- amorphous Hf0.57Nb0.31Al0.12Ox: r2SCAN with HSE06's shift (remark: a learned potential made the glass) computed Tauc gap 4.429 eV, refractive index at 633 nm 2.102
- amorphous Ge–Si–Te (21 at.% Ge, 19 at.% Si and 60 at.% Te): r2SCAN with HSE06's shift (remark: a learned potential made the glass; this method failed a lab check: Tauc gap, between like materials) computed Tauc gap 0.775 eV
- amorphous Sb–Se (46 at.% Sb and 54 at.% Se): r2SCAN with HSE06's shift (remark: a learned potential made the glass; this method failed a lab check: Tauc gap, between like materials) computed Tauc gap 1.009 eV
- amorphous Ge–As–Se–S (8 at.% Ge, 5 at.% As, 71 at.% Se and 16 at.% S): r2SCAN with HSE06's shift (remark: a learned potential made the glass; this method failed a lab check: Tauc gap, between like materials) computed Tauc gap 1.646 eV
- amorphous Si-Zr-Ba-O-N (cation ratio Si:Zr:Ba = 77:12:11, N/(N+O) = 0.47): r2SCAN with HSE06's shift (remark: a learned potential made the glass) computed Tauc gap 3.794 eV, refractive index at 633 nm 1.860
- amorphous Hf69Zr16Mg15 oxide: r2SCAN with HSE06's shift (remark: a learned potential made the glass) computed Tauc gap 5.402 eV, refractive index at 633 nm 2.082
- amorphous Si86Mg14 oxynitride with 66% N: r2SCAN with HSE06's shift (remark: a learned potential made the glass) computed Tauc gap 4.958 eV, refractive index at 633 nm 1.866
- amorphous Ge–Si–Se (43 at.% Ge, 17 at.% Si and 40 at.% Se): r2SCAN with HSE06's shift (remark: a learned potential made the glass; this method failed a lab check: Tauc gap, between like materials) computed Tauc gap 0.829 eV
- amorphous Ti0.65Al0.35Ox: r2SCAN with HSE06's shift (remark: a learned potential made the glass) computed Tauc gap 4.170 eV, refractive index at 633 nm 2.166
- amorphous Hf0.4Ta0.3Zr0.3Ox: r2SCAN with HSE06's shift (remark: a learned potential made the glass) computed Tauc gap 4.902 eV, refractive index at 633 nm 2.129
- amorphous Ge–Te (27 at.% Ge and 73 at.% Te): r2SCAN with HSE06's shift (remark: a learned potential made the glass; this method failed a lab check: Tauc gap, between like materials) computed Tauc gap 0.617 eV
- amorphous Zr0.62Ba0.38Ox: r2SCAN with HSE06's shift (remark: a learned potential made the glass) computed Tauc gap 5.336 eV, refractive index at 633 nm 1.976
- amorphous Si0.38Hf0.34Al0.28Ox: r2SCAN with HSE06's shift (remark: a learned potential made the glass) computed Tauc gap 6.065 eV, refractive index at 633 nm 1.725
- amorphous Al0.72Ge0.28Ox: r2SCAN with HSE06's shift (remark: a learned potential made the glass) computed Tauc gap 4.776 eV, refractive index at 633 nm 1.708
- amorphous In0.65Sn0.25Si0.1Ox: r2SCAN with HSE06's shift (remark: a learned potential made the glass) computed Tauc gap 2.286 eV, refractive index at 633 nm 2.039
- amorphous Ti0.57Ge0.35Ta0.08Ox: r2SCAN with HSE06's shift (remark: a learned potential made the glass) computed Tauc gap 4.337 eV, refractive index at 633 nm 2.091
- amorphous Nb0.74Te0.26Ox: r2SCAN with HSE06's shift (remark: a learned potential made the glass) computed Tauc gap 3.837 eV, refractive index at 633 nm 2.155
- amorphous Ag23Sb23Se27Te27: r2SCAN with HSE06's shift (remark: a learned potential made the glass; this method failed a lab check: Tauc gap, between like materials) computed Tauc gap 0.789 eV
- amorphous Hf0.51La0.4Y0.09Ox: r2SCAN with HSE06's shift (remark: a learned potential made the glass) computed Tauc gap 5.423 eV, refractive index at 633 nm 2.055
- amorphous Si60La18Al12Ti10 oxide: r2SCAN with HSE06's shift (remark: a learned potential made the glass) computed Tauc gap 4.236 eV, refractive index at 633 nm 1.686
- amorphous Si69Li24B7 oxide: r2SCAN with HSE06's shift (remark: a learned potential made the glass) computed Tauc gap 7.143 eV, refractive index at 633 nm 1.478
- amorphous Nb46Hf33Ti21 oxide: r2SCAN with HSE06's shift (remark: a learned potential made the glass) computed Tauc gap 4.157 eV, refractive index at 633 nm 2.217
- amorphous Sb42Ge18S23Te17: r2SCAN with HSE06's shift (remark: a learned potential made the glass; this method failed a lab check: Tauc gap, between like materials) computed Tauc gap 0.441 eV
- amorphous Hf0.45Ta0.26Zr0.16La0.13Ox: r2SCAN with HSE06's shift (remark: a learned potential made the glass) computed Tauc gap 4.922 eV, refractive index at 633 nm 2.120